DFT results

PBE+U run on Cr2SiO4 (Fddd) finished: net spin moment = 0.00 Bohr magnetons per atom
r2SCAN+rVV10 run on LiClO4 (P21/m) finished: net spin moment = 0.00 Bohr magnetons per atom